Calculated properties

r2SCAN+rVV10 predicts that MgCp2 adsorbed on α-cristobalite SiO2(101) with 2.4 OSiMe3 and 2.4 OH per nm² (coverage 0.61 per nm², intact) (remark: one of several forms of this termination) has a Q_Bader(adsorbate), net of 0.00 e and a vacuum energy level shift on adsorption of 0.03 eV.
optB88-vdW//rev-vdW-DF2 gives an adlayer of NH3 on Ru(10-11) (0.93 nm² cell) a mean adsorption energy per adsorbate at 1.1 per nm² (negative values mean binding) of -1.22 eV, a mean adsorption energy per adsorbate at 2.2 per nm² (negative values mean binding) of -1.13 eV, a mean adsorption energy per adsorbate at 3.2 per nm² (negative values mean binding) of -1.05 eV, a mean adsorption energy per adsorbate at 4.3 per nm² (negative values mean binding) of -0.95 eV, a mean adsorption energy per adsorbate at 5.4 per nm² (negative values mean binding) of -0.84 eV and a mean adsorption energy per adsorbate at 6.5 per nm² (negative values mean binding) of -0.76 eV.
r2SCAN-D4//ωB97X-D3(BJ) gives the gas-phase dissociative electron attachment e⁻ + SnMe3(iPr) → SnMe3⁻ + iPr (remark: not checked against measurements) a 0 K thermochemical limit for the reaction of 0.80 eV.
CCSD(T)//ωB97X-D3(BJ) predicts that the gas-phase dissociative ionization e⁻ + AlCl2(NMe2) → AlCl2⁺ + NMe2 + 2 e⁻ (remark: not checked against measurements) has a 0 K thermochemical limit for the reaction of 11.90 eV.
HSE06//r2SCAN+rVV10 gives the reaction OH(surface) + 1/2 Br2(g) → Br(surface) + 1/2 O2(g) + 1/2 H2(g) on hydroxylated monoclinic ZrO2(-111), with 4.5 bridging OH per nm², after replacing 0.8 OH per nm² by Br (simulation cell with a 1.33 nm² cross-section parallel to the surface) (remark: not checked against measurements) a mean differential reaction energy over the range from zero to this coverage of 1.32 eV.
optB88-vdW//rev-vdW-DF2 gives the reaction Mo((CH3)3CN)2(CH3)Cl* + H* → Mo((CH3)3CN)2Cl* + CH4* on Mo(110) (remark: the same calculation in rev-vdW-DF2 missed its lab check; a ligand is bound by another atom than usual; further bonds break past the saddle) an activation energy relative to the separately adsorbed reactants of 1.08 eV.
PBEsol ΔSCF on r2SCAN+rVV10 geometries predicts that a C atom (in C5H13O2Si; bonded to 2 H, C and Si) of the adsorbed product of the step Si-H* + Si(nPr)(OMe)3 → Si-Si(nPr)(OMe)2* + MeOH on 2×1-reconstructed Si(100) slab with both atoms of every dimer singly H-terminated (coverage 0.85 × 10¹⁴ cm⁻²) (remark: not checked against measurements; the product may have lower forms) has a core-level C 1s binding-energy shift (relative to C bonded to 2 H, C and Si in gaseous Si(nPr)(OMe)3) of -0.99 eV.
HSE06 on r2SCAN+rVV10 geometries gives zb-AlN:Sr,Sn with Sr on 4.17% and Sn on 4.17% of cation sites (σ = 0, single SQS configuration, Al44Sr2Sn2N48) (remark: not checked against measurements) a valence band edge relative to the wurtzite VBM, with levels aligned at the anions of 0.67 eV and a ΔCBM vs. wurtzite, anion alignment of -0.50 eV.
r2SCAN meta-GGA predicts that an O atom (bonded to 1 In, 1 Ga and 1 Zn; 3.79 Å from the defect) at an O vacancy holding one H (charge -1; as H on metal; the missing O was bonded to 1 In, 1 Ga and 1 Zn; nearest metals Ga at 1.8 Å, Zn at 2.1 Å, In at 2.3 Å, Zn at 2.9 Å and Zn at 3.2 Å) in amorphous InGaZnO4 with a low mass density of 5.24 g cm⁻³ (remark: not checked against measurements; a learned potential made the glass; it may ionize in a larger cell; metals trap two of the electrons, and in HSE06 such forms are almost never as stable as charge +1; without the cell's charged background, about 0.2 eV higher per unit of positive charge; with the core hole its sign may differ) has an initial-state chemical shift of the O 1s binding energy from its mean in the defect-free film of -0.78 eV and an initial-state O 1s core-level binding energy shift relative to the same atom in the defect-free structure of -0.08 eV.
optB88-vdW//r2SCAN+rVV10 predicts that the reaction Mo(MeCp)(CO)2(NO) → O* + C8H7MoNO2* (Mo(MeCp)(CO)2(NO) = dicarbonyl(methylcyclopentadienyl)(nitrosyl)molybdenum) at a full inhibitor layer of acetic acid (bound by AcOH → C2H3O2* + ½ H2; 7.4 per nm²), less one molecule per cell, on W(110) (clean surface) (cell footprint 1.48 nm²) (remark: not checked against measurements) has a ΔETS (vs. separated reactants) of 1.05 eV and an Ea from the adsorbed state of 1.67 eV.
transition-state theory on ωB97M-V//r2SCAN+rVV10 gives the reaction ZnEt2 → ZnEt* + Et* (ZnEt2 = diethylzinc) on amorphous Al2O3 with 7.2 OH per nm² (1.11 nm² cell, gas at 10 Pa) (remark: r2SCAN+rVV10 missed its lab check on sticking probabilities; a higher saddle may lie on the way; a lower path may exist; one patch of a glass that a learned potential made; other bonds change too; the product can fall back, so it assumes a further step that takes 1 s; the product is barely a minimum; the slab has a lower form; with estimated vibrations) a log10 of the site-normalized net reaction rate in s⁻¹ at 150 °C, with competing channels neglected of -15.8, a log10 of the site-normalized net reaction rate in s⁻¹ at 250 °C, with competing channels neglected of -15.4, a log10 of the site-normalized net reaction rate in s⁻¹ at 350 °C, with competing channels neglected of -15.2 and a log10 of the site-normalized net reaction rate in s⁻¹ at 450 °C, with competing channels neglected of -15.1.
CCSD(T)//ωB97X-D3(BJ) gives the gas-phase dissociative electron attachment e⁻ + O2CH → HCO⁻ + O (parent molecule: the neutral radical of the formato ligand) (remark: not checked against measurements) a 0 K thermochemical limit for the reaction of 3.81 eV.
r2SCAN meta-GGA predicts that the Σ27 (115)[1-10] symmetric tilt grain boundary in diamond-cubic C (remark: a lower structure may exist) has a distance from the centre of the largest interstitial void to the nearest atomic nucleus of 2.05 Å.
LC-ωPBE-D3(BJ)/SMD//B3LYP-D4 gives the aqueous cleavage of the Ga-N bond of [Ga(OH)3-NH2]⁻ (a cluster model of GaN in an alkali) by water (hydrolysis in pure water, 3 additional explicit water molecules) (remark: this method missed its lab check; the metal has fewer neighbors than in many solids, so may react far more easily than its film; the metal may hold too few waters; ωB97M-V's barriers on metals are below measured ones) an activation free energy at 25 °C (largest rise from the reactants or any earlier minimum) of 4.5 kJ mol⁻¹ and a log10(k_Eyring/s⁻¹) per bond at 25 °C in pure water of 12.0.
r2SCAN meta-GGA gives LiTaO3 (R3c) (LiNbO3 prototype, fully relaxed shear in the (01-12)[01-1-1] slip system) a ΔV/V0 at shear strain γ = 14.9% of 1.8 % and a ΔV/V0 at shear strain γ = 15.8% of 2.1 %.
scalar-relativistic Hartree-Fock predicts that an isolated system of one neutral argon atom and one neutral yttrium atom (lowest-energy electronic solution found, vs. two non-interacting atoms) (remark: not checked against measurements) has an E_int at R = 0.25 Å of 7701.3 eV, an E_int at R = 0.3 Å of 5051.9 eV, an E_int at R = 0.35 Å of 3521.2 eV, an E_int at R = 0.4 Å of 2521.8 eV, an E_int at R = 0.45 Å of 1792.0 eV and an E_int at R = 0.5 Å of 1308.5 eV.